DFT (PBE) predicts that IrSi (Pnma) (on the lattice of NiSi) has a density of states N(E) averaged over approximately EF ± 0.2 eV of 0.492 states/eV per atom.